At the HSE06 level, Co on Zr's site in monoclinic ZrO2 in P21/c (charge +2, spin 5/2, about C1 symmetry, nucleus: O with 1 Co at 1.73 Å and 2 Zr at 2.26 Å, 1.73 Å from the atom with the most spin) (remark: a lower, rearranged state exists; the ground state is unsure) shows a N<sub>p</sub>↑ − N<sub>p</sub>↓ in the atom's PAW sphere of 0.287 electrons. According to LAK on r2SCAN geometries, a Ga atom (bonded to 5 O; 3.50 Å from the defect) at an O vacancy holding one H (charge -1; as H on metal; the missing O was bonded to 2 Ga and 2 Zn; nearest metals Ga at 1.6 Å, Ga at 2.1 Å, Zn at 2.4 Å, Zn at 3.3 Å and Zn at 3.4 Å) in Ga-Zn-O in the amorphous phase (Ga:Zn at. ratio 2:1) (remark: such values missed their lab check; a learned potential made the glass; metals trap two of the electrons; includes a lasting rearrangement of the glass; the sign means little, as η is near 1) has a C_Q (e²qQ/h) of ⁷¹Ga of -11.5 MHz. According to harmonic transition-state theory on r2SCAN+rVV10//rev-vdW-DF2, the reaction HI* → H* + I* on Ru(0001) precovered with 0.6 cymene per nm² (1.59 nm² cell, cymene: p-cymene) (remark: the same calculation in rev-vdW-DF2 missed its lab check on clean surfaces' barriers; the path may rise further; any barrier to entering the layer is left out; only an estimate, as no saddle converged) has a log10 of the probability of reaction per impinging gas molecule at 300 °C, provided the layer does not block it of 0.0. According to HISS, Mo replacing Ti in rutile titanium dioxide (total magnetic moment 2 μB for q = 0 and 3 μB for q = -1, metastable configuration at q = 0) (remark: depends on the cell's size; such values missed their lab check) has a relaxation energy in charge state 0, from the equilibrium geometry of charge state -1 of 0.91 eV, a HR factor, q = 0, starting at the q = -1 geometry of 13, a 1D effective phonon energy ħΩ, charge 0, 0/-1 CCD of 63 meV, a relaxation energy in charge state -1, from the equilibrium geometry of charge state 0 of 0.84 eV, a HR factor, q = -1, starting at the q = 0 geometry of 13 and a 1D effective phonon energy ħΩ, charge -1, 0/-1 CCD of 60 meV. According to LAK on r2SCAN geometries, a Ga atom (bonded to 5 O; 3.61 Å from the defect) at an O vacancy (charge +2; the missing O was bonded to 2 Ga and 2 Zn; nearest metals Ga at 2.2 Å, Ga at 2.4 Å, Zn at 2.5 Å, Zn at 2.8 Å and Ga at 3.4 Å) in Ga-Zn-O in the amorphous phase (Ga:Zn at. ratio 5:1) (remark: such values missed their lab check; a learned potential made the glass) has a C_Q (e²qQ/h) of ⁷¹Ga of 18.6 MHz. According to BEEF-vdW on rev-vdW-DF2 geometries, an ordered monolayer of the alcohol C4H10O (R-OH → RO* + H*, R = butyl, H* on a surface anion) on unpassivated (0001) face of hexagonal La<sub>2</sub>O<sub>3</sub> (grafting density 4.99 molecules/nm², 2 per simulation cell) (remark: not checked against measurements; includes a rearrangement of the surface) has a reaction energy per molecule relative to the uncoated surface and gas-phase molecules (negative = favorable) of -0.98 eV. According to LAK on r2SCAN geometries, Y-doped InGaZnO<sub>4</sub> (R3m, 11.1% of Zn sites substituted, 1.4×10²¹ cm⁻³) (crystal with separate Ga and Zn layers, neutral dopants in a periodic supercell, undoped r2SCAN lattice parameters, without SOC) (remark: not checked against measurements) has a number of free electrons per dopant atom of 1. According to r2SCAN+rVV10//rev-vdW-DF2, SiHCl<sub>3</sub>* dissociation to SiCl<sub>3</sub>* + H* on the Co/Si termination of CoSi(100), EtCp-precovered at 1.9 nm⁻² (slab cell with a surface area of 1.56 nm²) (remark: the same calculation in rev-vdW-DF2 missed its lab check on clean surfaces' barriers; it may split as it lands; the slab's lower magnetic state isn't used) has a barrier height from the adsorbed reactant to the transition state of 0.52 eV. At the RPBE//r2SCAN+rVV10 level, the reaction Mg* + 2 F* + PEt3(g) → Mg vacancy + MgF2(PEt3)(g) at a top Mg atom (originally bonded to 5 F) on MgF<sub>2</sub> (110) surface (1.58 nm² slab cell) (remark: not checked against measurements) shows a ΔE<sub>overall</sub> per atom removed of 3.44 eV. According to r2SCAN+rVV10, the reaction N-H* + N-InMe2* → (N)2InMe* + CH4 (later ligand exchange; following N-H* + InMe3 → N-InMe2* + CH4; the grafted In is bonded to one N and two NH2 of the surface) on (0001) surface of β-Si<sub>3</sub>N<sub>4</sub> covered with NH<sub>2</sub> (6.0 nm⁻²) and NH (6.0 nm⁻²) (A<sub>cell</sub> = 1.50 nm²) has a saddle-point distance R(H···C) of the bond formed in the reaction of 1.43 Å, a saddle-point distance R(N···H) of the bond broken in the reaction of 1.32 Å, a saddle-point distance R(In···C) of the bond broken in the reaction of 2.54 Å and a lower bound on the magnitude of the unstable-mode frequency at the transition state of 1406 1/cm. According to HSE06 ΔSCF on r2SCAN+rVV10 geometries, a C atom (in C6H18MoN3; bonded to 3 H and N; one of 6 alike) of the adsorbed product of the step O-H* + Mo(NMe2)4 → O-Mo(NMe2)3* + HNMe2 on silanol-terminated SiO<sub>2</sub> (α-cristobalite, (101) face) with 4.9 single ≡Si–OH sites per nm² (adsorbate coverage of 0.61 per nm²) (remark: not checked against measurements; the product may have lower forms) has a core-level C 1s binding-energy shift relative to C bonded to 3 H and N in gaseous Mo(NMe2)4 of 0.38 eV. At the r2SCAN molecular dynamics level, one impact of a neutral 50 eV Ar atom on clean Ge(100) surface with the p(2×2) buckled-dimer reconstruction (normally incident on a substrate at 0 K, aimed 0.1 Å off the outermost germanium atom, along a line 0.10 Å from top-layer germanium and 1.87 Å from germanium 1.6 Å beneath the top, depths from the outermost substrate atom, negative on the vacuum side) (remark: one trajectory, not a mean) shows a potential energy gained by the system at time 33.7 fs of 3.79 eV, a potential energy gained by the system at time 47.5 fs of 4.90 eV, a potential energy gained by the system at time 62 fs of 13.57 eV, a potential energy gained by the system at time 102.4 fs of 13.84 eV and a potential energy gained by the system at time 434.3 fs of 13.31 eV. According to PBEsol on HSE06 geometries, Si on B's site next to a vacancy of B in BN in F-43m (charge +1, spin 3/2, about Cs symmetry, nucleus: N with 3 B at 1.52 to 1.53 Å, 2.85 Å from the atom with the most spin, mean of 2 alike) has a ¹⁴N Fermi contact hyperfine constant of 10.4 MHz, an axial part b of the ¹⁴N hyperfine interaction (A∥ = a<sub>iso</sub> + 2b) of 9.86 MHz, an e²Qq/h (¹⁴N) of 1.80 MHz and a site spin magnetisation (Voronoi-cell integration) of 0.573 electrons. According to ωB97M-V/C-PCM//B3LYP-D4, the aqueous cleavage of the Si-O bond of Si-OH at a corner of the cage Si4O6, whose other corners bear H (a cluster model of SiO2) by water (helped by H3PO4) (with 3 extra explicit water molecules and 1 M etchant, via an associative route) (remark: this method missed its lab check; in ωB97M-V/SMD it lies below a neighboring minimum, so is no barrier from that side; a structure keeps a stray imaginary mode) has a Gibbs energy ΔG at 25 °C of transition state 2 (2 hydrogen transfers) referenced to infinitely separated reactants of 66.6 kJ/mol. According to r2SCAN on HSE06 geometries, a Mg–Ti defect pair (Mg<sub>Si</sub>–Ti<sub>Si</sub>) in 4H-silicon carbide in P6<sub>3</sub>mc (S = 1 defect in 4H, Q = 0, occupying two Si_k sites, ~C1 symmetry) (remark: such values missed their lab check; the ground state is unsure; not corrected for spin contamination) has a ZFS parameter D (spin-spin only) of 1371 MHz and a magnitude of the zero-field splitting parameter E (spin-spin contribution only) of 351 MHz. At the r2SCAN+rVV10 level, the reaction O-H* + O-Zr(OH)3* → (O)2Zr(OH)2* + H2O (condensation; following O-H* + ZrCl4 → O-ZrCl3* + HCl and then O-ZrCl3* + H2O → O-ZrCl2(OH)* + HCl and then O-ZrCl2(OH)* + H2O → O-ZrCl(OH)2* + HCl and then O-ZrCl(OH)2* + H2O → O-Zr(OH)3* + HCl; the grafted Zr is bonded to one O and two OH of the surface) on hydroxylated α-Al<sub>2</sub>O<sub>3</sub>(0001), with 15.3 bridging OH per nm² (A<sub>cell</sub> = 1.37 nm²) shows a position of the slab's highest filled level on the vacuum scale prior to the reaction step of -5.91 eV, an energy of the slab's lowest unoccupied state relative to the vacuum level before reaction of -0.87 eV and a μ<sub>z</sub>(TS) − μ<sub>z</sub>(initial surface) per cell with z pointing out of the surface of -0.08 e Å. According to DD-PBE0 on HSE06 geometries, Si on Hf's site next to a vacancy of O in HfSiO4 in I41/amd (charge +1, spin 1/2, about Cs symmetry, nucleus: O with 2 Si at 1.65 to 1.98 Å and 1 Hf at 2.25 Å, 3.98 Å from the atom with the most spin) (remark: this charge is never the stable one) has an isotropic hyperfine parameter a for ¹⁷O of -6.33 MHz, an electron–nuclear dipolar coupling constant T for ¹⁷O (A∥ = A<sub>iso</sub> + 2T) of -1.01 MHz, a ¹⁷O quadrupolar coupling constant C<sub>Q</sub> of 5.19 MHz and a site spin magnetisation (Voronoi-cell integration) of 0.022 electrons. According to rev-vdW-DF2, the dissociation step *W(C<sub>2</sub>H<sub>4</sub>)Br → *WBr + *C<sub>2</sub>H<sub>4</sub> on the (110) facet of W (remark: this method missed its lab check) has a barrier height from the adsorbed reactant to the transition state of 1.53 eV. According to binary-encounter-Bethe (BEB) theory on Hartree-Fock orbitals with an ωB97M-V threshold, gaseous Ge(NHMe)(NEtMe) (name: (ethylmethylamido)(methylamido)germanium) (remark: not checked against measurements) has a rate coefficient for ionization by electron impact (Maxwell–Boltzmann distribution, k_BT_e = 2 eV) of 8e-16 m³/s, a rate coefficient for ionization by electron impact (Maxwell–Boltzmann distribution, k_BT_e = 3 eV) of 5.1e-15 m³/s and a rate coefficient for ionization by electron impact (Maxwell–Boltzmann distribution, k_BT_e = 5 eV) of 2.8e-14 m³/s. At the rev-vdW-DF2 level, the band of the Ir-Si stretch of Si bonded to three C and Ir (mixed with the skeletal bend at Si bonded to three C and Ir; one mode per cell) at the reacting site after the step SiHMe3 → SiMe3* + H* on adsorbate-free Ir(111) (1.0 nm² per periodic cell) (remark: such values missed their lab check in r2SCAN+rVV10; the product may have lower forms) shows a harmonic frequency of 300 1/cm. At the r2SCAN-D4/SMD//B3LYP-D4 level, In–P bond oxidation in In(OH)<sub>2</sub>(H<sub>2</sub>O)-PH<sub>2</sub> (InP cluster model) by aqueous H<sub>2</sub>O<sub>2</sub> (cluster-continuum, 1 added explicit waters, etchant at 1 M, stepwise oxidative path) (remark: this method missed its lab check; includes the metal's uptake of water; the metal may hold too few waters) shows a ΔG(isolated reactants → In–P cleavage TS4) at 25 °C of -278.6 kJ/mol and a relative free energy of the product complex (PC) at 25 °C, with the sum of the isolated reactants set to zero of -306.3 kJ/mol. At the rev-vdW-DF2 level, Ag in place of one Ni atom 4.0 Å below the ferromagnetic Ni(111) surface (remark: this method missed its lab check on pure metals) shows an Ag_Ni defect formation energy (μ_Ag from solid Ag, μ_Ni from ferromagnetic bulk Ni) of 1.17 eV. According to HSE06 on r2SCAN geometries, GaSb (F-43m) with a substitutional oxygen concentration of 1.1×10²¹ cm⁻³ (6.25% of the antimony sublattice) (neutral dopants repeated periodically, r2SCAN-rVV10 lattice constants of the undoped host, site symmetry 3m, SOC neglected) (remark: not checked against measurements; another form is close in energy, and other methods may prefer it; its carriers are neither clearly free nor bound; the conduction band edge is ill-defined) has an energy shift on doping of the lowest component of the split conduction band minimum of -1.151 eV, an unfolding weight of the lowest-energy CBM sublevel of 50 %, a ΔE of the second-lowest split CBM level (doped minus undoped) of 0.672 eV, a spectral weight (split conduction band edge, 2nd-lowest level) of 25 %, a ΔE on doping (3rd-lowest sublevel of the split CB edge) of 1.157 eV and a third-lowest split CB-edge level spectral weight of 15 %. According to LDA, cubic rocksalt (B1) AlN with zinc and tungsten substituting 12.5% and 4.17% of the cations, respectively (cell and ions relaxed to zero stress, single Al<sub>40</sub>Zn<sub>6</sub>W<sub>2</sub>N<sub>48</sub> SQS cell) (remark: the same calculation in r2SCAN+rVV10 missed its lab check) has a relative energy (wurtzite phase = 0) of 205.4 meV per formula unit.